Computed values

With PBE, we obtain for a sheet of Ga4Te3S an average nearest-neighbor distance of 2.527 Å, a vertical height h between the lowest and highest atoms of 5.134 Å, a lattice constant a of 4.020 Å, a lattice constant b of 6.931 Å, a mean interatomic distance between sulfur and its 3 nearest neighbouring atoms of 2.439 Å and a mean interatomic distance between tellurium and its 3 nearest neighbouring atoms of 2.684 Å. Calculations on a (100) slab of Al2Cu (approximately 9 Å thick, with In on the outermost Al sites) with PBE yield an average nearest-neighbor distance of 2.551 Å, a vertical height h between the lowest and highest atoms of 8.751 Å and a nearest-neighbour separation between a substitutional atom and the host film of 2.741 Å.